Calculated properties

At the SCAN level, Sc3InGa4N8 (P1) (remark: doubtful: it includes the strain energy of another functional's geometry) shows an energy of mixing from InGaN2 and ScGaN2 in the Cm structure of 8.460 meV/atom.

At the PET-MAD-S 1.6 (machine-learned potential) level, triclinic ScInGa2N4 (P1, No. 1) shows an energy of mixing from InGaN2 and ScGaN2 in the Cm structure of 14.62 meV/atom.